the aqueous cleavage of the Si-Si bond of Si(OH)F-Si on an edge of a ten-atom cage cut from silicon and capped with H, as on a (100) face (a cluster model of silicon) by water (helped by NH3), 3 further explicit waters, etchant at 1 mol/L, associative path by LC-ωPBE-D3(BJ)/SMD//B3LYP-D4 (remark: this method missed its lab check) => Gibbs energy of the reactant complex relative to the separated reactants (25 °C) -1.1 kJ/mol, Gibbs energy of the first transition state relative to the separated reactants (Si-O forms and H transfer, 25 °C) 41.1 kJ/mol, Gibbs energy of the first intermediate relative to the separated reactants (adduct, 25 °C) 8.2 kJ/mol, Gibbs energy of the second transition state relative to the separated reactants (Si-Si breaks, 25 °C) 46.6 kJ/mol, Gibbs energy of the second intermediate relative to the separated reactants (with the bond broken and a new group on the center, 25 °C) 17.1 kJ/mol, Gibbs energy of the third transition state relative to the separated reactants (H transfer, 25 °C) 22.5 kJ/mol
Ga–O bond rupture upon HF₂⁻ attack on the Ga-silicate model compound Ga(OH)₂(H₂O)-OSi(OH)₃ in aqueous media, 3 added explicit waters, c(etchant) = 1 mol/L, via initial addition of the new group to the metal by ωB97M-V/SMD//B3LYP-D4 (remark: this method missed its lab check; includes the metal's uptake of water; the metal may hold too few waters; forms with a further bridge, which can be much lower, were left out) => Gibbs energy of the reactant complex relative to the separated reactants (25 °C) -19.8 kJ/mol, Gibbs energy of the third transition state relative to the separated reactants (H transfer, 25 °C) -15.1 kJ/mol
reaction of aqueous HF plus H₃O⁺ that breaks the Nb–N bond in a NbO(OH)₂-NHNbO(OH)₂ cluster representing the oxidized surface of niobium nitride, 3 extra explicit H2O, [preassociated etchant] = 1 M, via initial coordination of the entering group to the metal by r²SCAN-D4/SMD//B3LYP-D4 (remark: this method missed its lab check; includes the metal's uptake of water; the metal may hold too few waters; forms with a further bridge, which can be much lower, were left out) => Gibbs energy of the reactant complex relative to the separated reactants (25 °C) -75.6 kJ/mol, Gibbs energy of the first transition state relative to the separated reactants (Nb-F forms and H transfer, 25 °C) -66.7 kJ/mol, Gibbs energy of the second transition state relative to the separated reactants (Nb-N breaks, 25 °C) -89.6 kJ/mol
splitting of the Si–Si linkage in SiH₂(OH)-SiH₃ (a molecular model of silicon) by the combined action of HF and H₃O⁺ in water, microsolvated by 3 additional H2O, c(preassociated etchant) = 1 mol/L, associative path by DLPNO-CCSD(T)/CBS//B3LYP-D4 plus ωB97M-V/SMD solvation (remark: this method missed its lab check) => Gibbs energy of the reactant complex relative to the separated reactants (25 °C) 27.2 kJ/mol, Gibbs energy of the first transition state relative to the separated reactants (Si-F forms and 3 H transfers, 25 °C) 56.0 kJ/mol, Gibbs energy of the intermediate relative to the separated reactants (adduct, 25 °C) 13.7 kJ/mol, Gibbs energy of the second transition state relative to the separated reactants (Si-Si breaks and 3 H transfers, 25 °C) 115.2 kJ/mol, Gibbs energy of the product complex relative to the separated reactants (25 °C) -107.0 kJ/mol
aqueous cleavage of the Si-P bond of SiH2(OH)-PH2 (a cluster model of phosphorus-doped silicon) by acid hydrolysis with H3O⁺, microsolvated by 3 additional H2O, c(etchant) = 1 mol/L, direct path without an adduct by LC-ωPBE-D3(BJ)/SMD//B3LYP-D4 (remark: this method missed its lab check; probably too high, as the hydronium must stay beside the bond) => Gibbs energy of the reactant complex relative to the separated reactants (25 °C) 36.5 kJ/mol, Gibbs energy of the first transition state relative to the separated reactants (H transfer, 25 °C) 70.6 kJ/mol, Gibbs energy of the intermediate relative to the separated reactants (with the bond whole, 25 °C) 52.0 kJ/mol, Gibbs energy of the product complex relative to the separated reactants (25 °C) -30.1 kJ/mol
cleavage of the Ga–O bond by H₃PO₄ in water for the GaCl₂(H₂O)-OGa(OH)₂(H₂O) cluster model of Ga₂O₃, 3 added explicit waters, c(etchant) = 1 mol/L, via initial addition of the new group to the metal by r²SCAN-D4/SMD//B3LYP-D4 (remark: this method missed its lab check; includes the metal's uptake of water; the metal may hold too few waters; forms with a further bridge, which can be much lower, were left out) => Gibbs energy of the reactant complex relative to the separated reactants (25 °C) -25.1 kJ/mol, Gibbs energy of the first transition state relative to the separated reactants (Ga-O forms, 25 °C) -9.8 kJ/mol, Gibbs energy of the second transition state relative to the separated reactants (Ga-O breaks, 25 °C) -5.2 kJ/mol, Gibbs energy of the product complex relative to the separated reactants (25 °C) -39.2 kJ/mol
acidic Al–N hydrolysis (cluster: AlCl₂(H₂O)-NH₂, model for: AlN, etchant: aq. H₃O⁺), hydrolysis in 1 M etchant with 3 extra explicit solvent waters by LC-ωPBE-D3(BJ)/SMD//B3LYP-D4 (remark: this method missed its lab check; includes the metal's uptake of water; the metal may hold too few waters) => Gibbs energy of the reactant complex relative to the separated reactants (25 °C) -15.4 kJ/mol, Gibbs energy of the transition state relative to the separated reactants (Al-N breaks and H transfer, 25 °C) 44.6 kJ/mol, Gibbs energy of the product complex relative to the separated reactants (25 °C) -14.6 kJ/mol
cleavage of the Al–N bond by aqueous HF₂⁻ in the AlF₂(H₂O)-NHAl(OH)₂(H₂O) cluster model of AlN, 3 added explicit waters, c(etchant) = 1 mol/L, via initial addition of the new group to the metal by ωB97M-V/C-PCM//B3LYP-D4 (remark: this method missed its lab check; includes the metal's uptake of water; the metal may hold too few waters; forms with a further bridge, which can be much lower, were left out) => Gibbs energy of the reactant complex relative to the separated reactants (25 °C) -20.9 kJ/mol, Gibbs energy of the first transition state relative to the separated reactants (Al-F forms, 25 °C) -4.8 kJ/mol, Gibbs energy of the first intermediate relative to the separated reactants (with the bond whole and a new group other than water on the metal, 25 °C) -42.9 kJ/mol, Gibbs energy of the second transition state relative to the separated reactants (Al-F forms, 25 °C) -24.5 kJ/mol, Gibbs energy of the second intermediate relative to the separated reactants (with the bond whole and a new group other than water on the metal, 25 °C) -68.1 kJ/mol, Gibbs energy of the third transition state relative to the separated reactants (Al-N breaks, 25 °C) -24.5 kJ/mol
aqueous cleavage of the Sn-O bond of Sn(CH₃)₂(OH)-OSn(OH)₂CH₃ (a cluster model of a tin-oxo resist) by OH⁻, hydrolysis in 1 M etchant with 3 extra explicit solvent waters by ωB97M-V/SMD//B3LYP-D4 (remark: this method missed its lab check; includes the metal's uptake of water; the metal may hold too few waters; forms with a further bridge, which can be much lower, were left out) => Gibbs energy of the reactant complex relative to the separated reactants (25 °C) -33.2 kJ/mol, Gibbs energy of the product complex relative to the separated reactants (25 °C) -23.7 kJ/mol
reaction in water in which H₂O₂ oxidizes the Si–C bond of Si(OSiH₃)(OH)₂-CH₃ (a molecular model of an organosilicate low-k material), 3 extra explicit H2O, [etchant] = 1 M, multistep oxidation pathway by r²SCAN-D4/SMD//B3LYP-D4 (remark: this method missed its lab check) => Gibbs energy of the reactant complex relative to the separated reactants (25 °C) 13.3 kJ/mol, Gibbs energy of the intermediate relative to the separated reactants (adduct, 25 °C) 82.7 kJ/mol, Gibbs energy of the second transition state relative to the separated reactants (C-O forms, Si-C breaks and O-O breaks, 25 °C) 113.6 kJ/mol, Gibbs energy of the product complex relative to the separated reactants (25 °C) -321.5 kJ/mol
cleavage of the Ti–O bond by HCl in water for the TiF₃-OTi(OH)₃ cluster model of TiO₂, 3 extra explicit H2O, [preassociated etchant] = 1 M, via initial coordination of the entering group to the metal by r²SCAN-D4/SMD//B3LYP-D4 (remark: this method missed its lab check; includes the metal's uptake of water; the metal may hold too few waters; forms with a further bridge, which can be much lower, were left out) => Gibbs energy of the reactant complex relative to the separated reactants (25 °C) -49.2 kJ/mol, Gibbs energy of the first transition state relative to the separated reactants (Ti-Cl forms, 25 °C) -28.0 kJ/mol, Gibbs energy of the first intermediate relative to the separated reactants (with the bond whole and a new group other than water on the metal, 25 °C) -57.2 kJ/mol, Gibbs energy of the second transition state relative to the separated reactants (H transfer, 25 °C) -14.7 kJ/mol, Gibbs energy of the third transition state relative to the separated reactants (Ti-O breaks, 25 °C) 0.3 kJ/mol
hydrolysis of the Si–N bond in the silicon nitride cluster model Si(OH)₃-NHSi(NH₂)₃ by water in aqueous solution, extra explicit H2O: 3, medium: pure water, mechanism: associative by ωB97M-V/SMD//B3LYP-D4 (remark: this method missed its lab check) => Gibbs energy of the reactant complex relative to the separated reactants (25 °C) 3.3 kJ/mol, Gibbs energy of the first transition state relative to the separated reactants (Si-O forms and H transfer, 25 °C) 67.3 kJ/mol, Gibbs energy of the first intermediate relative to the separated reactants (adduct, 25 °C) 40.3 kJ/mol, Gibbs energy of the second transition state relative to the separated reactants (H transfer, 25 °C) 79.1 kJ/mol, Gibbs energy of the second intermediate relative to the separated reactants (adduct, 25 °C) 22.0 kJ/mol, Gibbs energy of the third transition state relative to the separated reactants (Si-N breaks, 25 °C) 23.0 kJ/mol